Formula & Symmetry & Theory & Result \\
\hline
ZnIn$_{2}$GeN$_{4}$ & Pmn2$_{1}$ & HSE06 hybrid DFT & theoretical least direct gap 1.74 eV; theoretical band gap with spin-orbit coupling 1.74 eV \\
ZnGaSbTe & R3m & HSE06 hybrid DFT & theoretical least direct gap 1.30 eV; theoretical band gap with spin-orbit coupling 1.04 eV \\
ZrSnTe$_{4}$ & Cmc2$_{1}$ & HSE06+D3 & theoretical least direct gap 0.46 eV; theoretical band gap with spin-orbit coupling 0.30 eV; density 6.85 g/cm³; energy above competing phases 27 meV/atom \\
Tl$_{3}$HCl$_{4}$ & Pmn2$_{1}$ & HSE06 hybrid DFT & theoretical least direct gap 3.93 eV; theoretical band gap with spin-orbit coupling 3.67 eV \\